Calculated properties

Ni₂SSe₂ in R3̄m, No. 166, at 1.5 GPa
functional: LDA+SOC
DOS near EF (about ±0.2 eV): 0.605 states/eV per atom

HfFeNi₆ in P4/mmm, No. 123, -1% uniaxial strain along [001]
functional: OFR2
DOS near EF (about ±0.2 eV): 0.560 states/eV per atom
degree of spin polarisation around EF: -45.49 %
largest single-site spin moment (m_max): 3.081 μB

PbGe3 in P-4m2
functional: DFT (PBEsol)
DOS near EF (about ±0.2 eV): 0.119 states/eV per atom
G_Hill: 28.44 GPa
VRH-averaged elastic modulus E: 72.19 GPa
elastic constant C11: 93.29 GPa
elastic constant C12: 24.67 GPa
elastic constant C13: 38.58 GPa

Ta2Te3 in C2/m, +1% biaxial strain in the (001) plane
functional: MS0
DOS near EF (about ±0.2 eV): 0.379 states/eV per atom

Ba₂Ag₄InGe₃ in P4̄m2, No. 115, on the lattice of Ba2Ag4InSn3
functional: DFT (r2SCAN)
DOS near EF (about ±0.2 eV): 0.517 states/eV per atom
G_Hill: 17.68 GPa
VRH-averaged elastic modulus E: 44.83 GPa
elastic constant C11: 61.39 GPa
elastic constant C12: 10.02 GPa
elastic constant C13: 24.05 GPa

BaCaScTiO₆ in F4̄3m, No. 216, on the lattice of BaSrScTiO6
functional: hybrid DFT (HSE06)
DOS near EF (about ±0.2 eV): 0.446 states/eV per atom

MgSc₂Fe in P4/mmm, No. 123, +2% biaxial strain in the (001) plane
functional: revTPSS
DOS near EF (about ±0.2 eV): 0.445 states/eV per atom
mean in-plane stress (negative in compression): 2.875 GPa

Ca3Ag2Sn in P4/mmm, on the lattice of Ca3Ag2Ga
functional: HISS
DOS near EF (about ±0.2 eV): 0.384 states/eV per atom

SmMn₂Sn₂ in I4/mmm, No. 139
functional: HISS
remark: not the ground state
DOS near EF (about ±0.2 eV): 0.296 states/eV per atom
degree of spin polarisation around EF: -14.18 %
largest single-site spin moment (m_max): 5.898 μB

Hf5Ga2C3 in R-3m, +1.6% biaxial strain in the (10-10) plane
functional: DFT (PBEsol)
DOS near EF (about ±0.2 eV): 0.259 states/eV per atom
E_strained − E_unstrained: 8.351 meV/atom
mean in-plane stress (negative in compression): 5.385 GPa

C54 TiGe2 in Fddd, +1% biaxial strain in the (010) plane, other dimensions held
functional: DFT (r2SCAN)
DOS near EF (about ±0.2 eV): 0.345 states/eV per atom
E_strained − E_unstrained: 3.608 meV/atom
mean in-plane stress (negative in compression): 3.498 GPa

SrZn₄Ge₃ in P4/mmm, No. 123
functional: optB88-vdW
DOS near EF (about ±0.2 eV): 0.237 states/eV per atom

ordered InP₀.₅Sb₀.₅ in P4̄m2, No. 115, at 3 GPa
functional: DFT (r2SCAN)
DOS near EF (about ±0.2 eV): 0.359 states/eV per atom
Fermi velocity averaged over the Fermi surface: 10.52 10⁵ m/s

Mn₂AgAl₃ in P4/mmm, No. 123, -4.5% uniaxial strain along [001]
functional: PBEsol+SOC
DOS near EF (about ±0.2 eV): 0.583 states/eV per atom
largest single-site spin moment (m_max): 1.900 μB
maximum absolute site-resolved orbital moment m_orb: 0.032 μB

Pd₅SnTe₂ in I4/mmm, No. 139
functional: HSE06+D3(BJ)
DOS near EF (about ±0.2 eV): 0.298 states/eV per atom

Mo₂Rh₃ in I4/mmm, No. 139, on the lattice of Hf2Rh3
functional: DFT (r2SCAN)
DOS near EF (about ±0.2 eV): 1.419 states/eV per atom